beta-Ga2O3 (C2/m), Fe on Ga's site next to interstitial Li, charge +1, spin 5/2, on the Ga site with 6 O at a mean 2.00 Å, about C1 symmetry, nucleus: Fe with 6 O at 1.94 to 2.15 Å, part of the defect and with the most spin by HSE (remark: transition-metal guests' couplings missed their lab check; the orbital term is left out, and may be large) => isotropic hyperfine constant a of iron-57 -20.8 MHz, ⁵⁷Fe dipolar hyperfine parameter A_dip (A∥ = A_iso + 2A_dip) 0.09 MHz